Crystal, Symmetry, Case, Theory, Result
SnSi3C2Ge2, #6, under +2.4% shear between [001] and [010], r²SCAN, mean nearest-neighbor separation 2.083 Å; minimum first-shell coordination distance d_min of Ge 2.374 Å
Mg3Cd5O8, Pm, on the lattice of Mg3Zn5O8, GGA-PBEsol, "mean nearest-neighbor separation 1.947 Å; ⟨d_NN⟩ (Cd site, 4-fold coordination) 2.093 Å"
Lu2S2Se, P-3m1, on the lattice of Sc2S2Se, PBE+D3(BJ), "mean nearest-neighbor separation 2.515 Å; ⟨d_NN⟩ (Lu site, 4-fold coordination) 2.523 Å"
GeSi7, R3m, on the lattice of SnSi7, GGA-PBEsol, "mean nearest-neighbor separation 2.405 Å; ⟨d_NN⟩ (Ge site, 4-fold coordination) 2.431 Å"
zirconium rhenium selenide (ZrReSe4), -, sheet, GGA-PBE, "mean nearest-neighbor separation 2.567 Å; height difference Δz between the highest and lowest atoms 3.458 Å; lattice parameter a 3.458 Å; unit-cell parameter b 6.046 Å; ⟨d_NN⟩ (Zr site, 6-fold coordination) 2.679 Å"
Ga2Al2SbAs3, #160, "ε_biax = +4.5% in the (11-20) plane, all other strains zero", GGA-PBEsol, mean nearest-neighbor separation 2.549 Å; minimum first-shell coordination distance d_min of Ga 2.535 Å; maximum first-shell Ga–neighbour separation r_max 2.682 Å
scandium indium aluminum nitride (Sc2In2AlN5), #160, "-2.25% strain along [0001], no Poisson relaxation", GGA-PBEsol, mean nearest-neighbor separation 2.198 Å; minimum first-shell coordination distance d_min of In 2.263 Å; maximum first-shell In–neighbour separation r_max 2.300 Å
vanadium tungsten nitride (VWN2), #166, at the lattice parameters of TiWN2, GGA-PBE, "mean nearest-neighbor separation 2.129 Å; ⟨d_NN⟩ (V site, 6-fold coordination) 2.108 Å"
gold indium gallium carbide (Au3InGa2C3), #189, at the lattice parameters of Tl3InGa2C3, GGA-PBEsol, "mean nearest-neighbor separation 2.211 Å; ⟨d_NN⟩ (Au site, 18-fold coordination) 3.490 Å"
Ti2Mo2S3Se5, P3m1, on the lattice of W2Mo2S3Se5, PBE+D3(BJ), "mean nearest-neighbor separation 2.459 Å; ⟨d_NN⟩ (Ti site, 6-fold coordination) 2.488 Å"
tantalum selenide (TaSe2), #194, at the lattice parameters of TaS2, PBE+D3(BJ), "mean nearest-neighbor separation 2.554 Å; ⟨d_NN⟩ (Se site, 3-fold coordination) 2.554 Å"
titanium tin sulfide (TiSnS4), -, sheet, GGA-PBE, "mean nearest-neighbor separation 2.485 Å; height difference Δz between the highest and lowest atoms 2.904 Å; lattice parameter a 3.550 Å; unit-cell parameter b 6.301 Å; ⟨d_NN⟩ (Ti site, 6-fold coordination) 2.469 Å"
Cs2SiSe3, #12, under +3.6% shear between [001] and [010], GGA-PBEsol, mean nearest-neighbor separation 2.691 Å; minimum first-shell coordination distance d_min of Cs 3.531 Å; maximum first-shell Cs–neighbour separation r_max 4.043 Å
indium tantalum vanadium oxide (In2TaVO8), #38, "+2.4% strain along [010], no Poisson relaxation", GGA-PBEsol, mean nearest-neighbor separation 1.837 Å; minimum first-shell coordination distance d_min of Ta 1.809 Å; maximum first-shell Ta–neighbour separation r_max 1.910 Å
TiSiC2, #186, at the lattice parameters of HfSiC2, GGA-PBE, "mean nearest-neighbor separation 2.016 Å; ⟨d_NN⟩ (Ti site, 4-fold coordination) 2.099 Å"
scandium gallium aluminum nitride (Sc2Ga2Al3N7), #8, "ε_biax = -3.6% in the (001) plane, all other strains zero", GGA-PBEsol, mean nearest-neighbor separation 1.984 Å; minimum first-shell coordination distance d_min of Sc 2.074 Å; maximum first-shell Sc–neighbour separation r_max 2.175 Å
barium strontium ruthenium oxide (BaSrRu2O6), #44, under +2.25% shear between [001] and [100], GGA-PBE, mean nearest-neighbor separation 2.132 Å; minimum first-shell coordination distance d_min of O 1.998 Å; maximum first-shell O–neighbour separation r_max 2.041 Å
cesium rubidium tin bromide (CsRbSn2Br6), #123, "ε_biax = +3% in the (100) plane, all other strains zero", r²SCAN, mean nearest-neighbor separation 3.178 Å; minimum first-shell coordination distance d_min of Br 2.915 Å; maximum first-shell Br–neighbour separation r_max 3.076 Å
GeSi2N4, #11, under +4.5% shear between [010] and [100], GGA-PBE, mean nearest-neighbor separation 1.756 Å; minimum first-shell coordination distance d_min of Ge 1.829 Å; maximum first-shell Ge–neighbour separation r_max 1.865 Å
barium aluminum titanium oxide (BaAl2TiO6), #123, at the lattice parameters of BaAl2HfO6, r²SCAN, "mean nearest-neighbor separation 1.987 Å; ⟨d_NN⟩ (Ti site, 12-fold coordination) 2.502 Å"
rutile ZnF2, #136, under +2.25% shear between [001] and [100], GGA-PBE, mean nearest-neighbor separation 2.058 Å; minimum first-shell coordination distance d_min of F 2.058 Å; maximum first-shell F–neighbour separation r_max 2.082 Å
tetragonal perovskite SrSnO3, -, "+2.25% strain along [001], no Poisson relaxation", GGA-PBEsol, mean nearest-neighbor separation 2.179 Å; minimum first-shell coordination distance d_min of O 2.060 Å; maximum first-shell O–neighbour separation r_max 2.110 Å
molybdenum rhenium sulfide (MoReS4), -, "sheet, in-plane ε_xx = ε_yy = +1.6%", GGA-PBE, mean nearest-neighbor separation 2.395 Å; height difference Δz between the highest and lowest atoms 3.176 Å; minimum first-shell coordination distance d_min of Mo 2.406 Å; maximum first-shell Mo–neighbour separation r_max 2.472 Å
magnesium zinc oxide (MgZn5O6), #8, "+2.4% strain along [100], no Poisson relaxation", GGA-PBE, mean nearest-neighbor separation 2.011 Å; minimum first-shell coordination distance d_min of Mg 1.996 Å; maximum first-shell Mg–neighbour separation r_max 2.012 Å
BN, -, "sheet, in-plane ε_xx = ε_yy = +1.5%", GGA-PBEsol, mean nearest-neighbor separation 1.467 Å; height difference Δz between the highest and lowest atoms 0.000 Å; minimum first-shell coordination distance d_min of B 1.467 Å; maximum first-shell B–neighbour separation r_max 1.467 Å
scandium titanium nitride (Sc3TiN4), #221, at the lattice parameters of YSc3N4, GGA-PBE, "mean nearest-neighbor separation 2.315 Å; ⟨d_NN⟩ (Ti site, 6-fold coordination) 2.315 Å"
GeSiAs2O, #9, "ε_biax = -3.6% in the (100) plane, all other strains zero", GGA-PBEsol, mean nearest-neighbor separation 1.985 Å; minimum first-shell coordination distance d_min of As 2.367 Å; maximum first-shell As–neighbour separation r_max 2.459 Å
Ge5C3, #215, at the lattice parameters of Si5C3, GGA-PBEsol, "mean nearest-neighbor separation 1.989 Å; ⟨d_NN⟩ (Ge site, 4-fold coordination) 2.050 Å"
intermetallic MgAg2In, #225, at the lattice parameters of MgAg2Cd, GGA-PBE, "mean nearest-neighbor separation 2.909 Å; ⟨d_NN⟩ (In site, 8-fold coordination) 2.909 Å"
Bi3SbS3Te3, -, "sheet, in-plane ε_xx = ε_yy = +1%", GGA-PBE, mean nearest-neighbor separation 2.931 Å; height difference Δz between the highest and lowest atoms 7.131 Å; minimum first-shell coordination distance d_min of Te 3.007 Å; maximum first-shell Te–neighbour separation r_max 3.070 Å
indium gallium aluminum antimonide (In3GaAl2Sb6), #8, "ε_biax = +1.6% in the (100) plane, all other strains zero", GGA-PBEsol, mean nearest-neighbor separation 2.725 Å; minimum first-shell coordination distance d_min of Ga 2.669 Å; maximum first-shell Ga–neighbour separation r_max 2.744 Å
orthorhombic SnSe, #62, under +3.6% shear between [001] and [100], rVV10, mean nearest-neighbor separation 2.812 Å; minimum first-shell coordination distance d_min of Sn 2.808 Å; maximum first-shell Sn–neighbour separation r_max 2.857 Å